r2SCAN+rVV10 run on GdSbO2Br2 [P4mm] finished: magnetic moment = 0.00 μ_B/atom
r2SCAN meta-GGA run on Sm3Y2Pd2Sb [Fmm2] finished: V/N = 26.5 Å3/atom
HSE06 hybrid DFT run on NaLuO2 [C2/c] finished: calculated bandgap = 5.63 eV
r2SCAN meta-GGA run on Pb2ZnF6 [P4_2/ncm] finished: formation energy per atom = -2.58 eV/atom
r2SCAN meta-GGA run on Cs2SiTe3 [C2/m] finished: density ρ = 4.06 g/cm³, formation energy ΔE_cp relative to the most competing phases = -7 meV/atom, cohesive energy of the solid = 3.00 eV/atom
optB86b-vdW run on Nb2SeS3 [Pm] finished: formation energy per atom = -1.07 eV/atom
ΔSCF r2SCAN with transition dipole from the orbitals run on negative NV centre in a diamond crystal under (−0.5, −0.5, +0.25) percent strain finished: spontaneous emission lifetime = 18.6 ns
DFT (PBE) run on H3CO–Si–Si(O)–PH2 dimer structure (applied strain: +1%) finished: destabilization energy from strain and crowding = 1.07 eV per dimer, ionisation potential = 4.32 eV